Simulation summary

HZO (Pc), V_Zr–W_Hf pair, polar orthorhombic phase, Hf and Zr in alternate (001) planes, charge -3, spin 1/2, about C1 symmetry, nucleus: Hf with 7 O at 1.98 to 2.36 Å, 3.74 Å from the atom with the most spin by r2SCAN on HSE06 geometries (remark: hardly checked against measurements for such a metal; the isotropic part lacks core polarization) => isotropic ¹⁷⁷Hf hyperfine coupling a 3.31 MHz, axial ¹⁷⁷Hf hyperfine coupling b (A∥ = a + 2b) 0.46 MHz
monoclinic hafnium oxide (P2_1/c), Ta_Hf–La_Hf pair, charge +1, spin 1/2, about C1 symmetry, nucleus: Hf with 7 O at 2.03 to 2.28 Å, 3.89 Å from the atom with the most spin by r2SCAN on HSE06 geometries (remark: the isotropic part lacks core polarization) => isotropic ¹⁷⁷Hf hyperfine coupling a 0.39 MHz, axial ¹⁷⁷Hf hyperfine coupling b (A∥ = a + 2b) 2.88 MHz